H-containing amorphous SiOCN (11 at.% H, simulated as Si40O40N18C10H14), one Ar atom, one cell's bottleneck, ring composition 9 Si, 2 C, 4 N, 3 O, center 1.92 Å from the nearest unperturbed host atom, shortest guest–host distance 2.41 Å (Ar–H)
functional: PBE0-D3(BJ) on r²SCAN+rVV10 geometries
remark: not checked against measurements; the glass is a bond-switching model
E_TS − E_gas for permeation (TS: highest point of the easiest path through the glass, gas: free-gas reference state): 1.16 eV
activation energy for diffusion, from the most stable site to the top of the easiest path through the glass: 1.43 eV

the reaction O3* → O2* + O* on Ru(0001) precovered with 9.8 O per nm², 1.02 nm² cell
functional: RPBE//rev-vdW-DF2
remark: an adsorbed state may be short-lived; it may split as it lands; no saddle was found on the path
barrier along the proposed path, relative to the adsorbed reactant: 0.00 eV

interstitial hydrogen in amorphous InGaZnO4 quenched at 3 K/ps, 168-atom supercell, sample 2
functional: DFT-HSE06
remark: a learned potential made the glass; not checked against measurements; the RPA puts such levels lower in energy
(+1/-1) CTL below the CBM (minimum-energy site for each charge, hydridic H only at -1): -0.94 eV
depth of the thermodynamic transition level ε(+1/-1) below the CBM, using the most stable site for each charge: -0.73 eV

antipolar orthorhombic (Pbca) ZrO2 with Sc on 6.25% of the cation sites and compensating vacancies on 1.56% of the O sites, clamped to the polar phase's (111) plane at +1% biaxial strain, in its own lowest orientation, one quasi-random Zr30Sc2O63 cell
functional: DFT-PBEsol
remark: not checked against measurements
ΔE vs. polar Pca21 film: -4.7 meV per formula unit